First-principles data

compound & symmetry & system & functional & remark & result \\
\hline
tetragonal SrCa2BN3 & P4/mmm & positive charge carriers (holes) & HSE06 + SOC & - & thermoelectric power at room temperature and a carrier density of 1e+18 cm⁻³ 542 μV K⁻¹; thermoelectric power at room temperature and a carrier density of 1e+19 cm⁻³ 346 μV K⁻¹; thermoelectric power at room temperature and a carrier density of 1e+20 cm⁻³ 167 μV K⁻¹; thermoelectric power at room temperature and a carrier density of 1e+21 cm⁻³ 40 μV K⁻¹ \\
tetragonal Ba8ZrTi7O24 & I4mm & positive charge carriers (holes) & HSE06 + SOC & - & thermoelectric power at room temperature and a carrier density of 1e+18 cm⁻³ 637 μV K⁻¹; thermoelectric power at room temperature and a carrier density of 1e+19 cm⁻³ 439 μV K⁻¹; thermoelectric power at room temperature and a carrier density of 1e+20 cm⁻³ 246 μV K⁻¹; thermoelectric power at room temperature and a carrier density of 1e+21 cm⁻³ 76 μV K⁻¹ \\
monoclinic AgBiSnS3 & P2_1/m & n-type conduction & HSE06 + SOC & - & thermoelectric power at room temperature and a carrier density of 1e+18 cm⁻³ -541 μV K⁻¹; thermoelectric power at room temperature and a carrier density of 1e+19 cm⁻³ -344 μV K⁻¹; thermoelectric power at room temperature and a carrier density of 1e+20 cm⁻³ -160 μV K⁻¹; thermoelectric power at room temperature and a carrier density of 1e+21 cm⁻³ -64 μV K⁻¹ \\
elpasolite Cs2NaBiF6 & - & positive charge carriers (holes) & HSE06 + SOC & The holes are so heavy that they may hop rather than move in bands, which the calculation assumes & thermoelectric power at room temperature and a carrier density of 1e+18 cm⁻³ 802 μV K⁻¹; thermoelectric power at room temperature and a carrier density of 1e+19 cm⁻³ 604 μV K⁻¹; thermoelectric power at room temperature and a carrier density of 1e+20 cm⁻³ 405 μV K⁻¹; thermoelectric power at room temperature and a carrier density of 1e+21 cm⁻³ 203 μV K⁻¹ \\
rhombohedral BaNb2O3(PO4)2 & R-3m & n-type conduction & r2SCAN + SOC & - & thermoelectric power at room temperature and a carrier density of 1e+18 cm⁻³ -533 μV K⁻¹; thermoelectric power at room temperature and a carrier density of 1e+19 cm⁻³ -336 μV K⁻¹; thermoelectric power at room temperature and a carrier density of 1e+20 cm⁻³ -156 μV K⁻¹; thermoelectric power at room temperature and a carrier density of 1e+21 cm⁻³ -136 μV K⁻¹ \\
monoclinic Ba5Si8O21 & C2/c & n-type conduction & HSE06 & - & thermoelectric power at room temperature and a carrier density of 1e+18 cm⁻³ -395 μV K⁻¹; thermoelectric power at room temperature and a carrier density of 1e+19 cm⁻³ -205 μV K⁻¹; thermoelectric power at room temperature and a carrier density of 1e+20 cm⁻³ -62 μV K⁻¹ \\
monoclinic cesium trifluoromethoxide & P2_1/c & positive charge carriers (holes) & HSE06 + SOC & The holes are so heavy that they may hop rather than move in bands, which the calculation assumes & thermoelectric power at room temperature and a carrier density of 1e+18 cm⁻³ 808 μV K⁻¹; thermoelectric power at room temperature and a carrier density of 1e+19 cm⁻³ 610 μV K⁻¹; thermoelectric power at room temperature and a carrier density of 1e+20 cm⁻³ 411 μV K⁻¹; thermoelectric power at room temperature and a carrier density of 1e+21 cm⁻³ 214 μV K⁻¹ \\
triclinic monocalcium phosphate & P-1 & n-type conduction & r2SCAN + SOC & - & thermoelectric power at room temperature and a carrier density of 1e+18 cm⁻³ -408 μV K⁻¹; thermoelectric power at room temperature and a carrier density of 1e+19 cm⁻³ -217 μV K⁻¹; thermoelectric power at room temperature and a carrier density of 1e+20 cm⁻³ -70 μV K⁻¹ \\